DFT results

r²SCAN+rVV10 run on Co_6 on α-cristobalite SiO2(101) with 4.9 F/nm², minimum-energy configuration found, non-reacted with the surface (remark: this method missed its lab check; the reference is hcp Co, though this method puts fcc lower) finished: E/atom above the bulk metal = 2.32 eV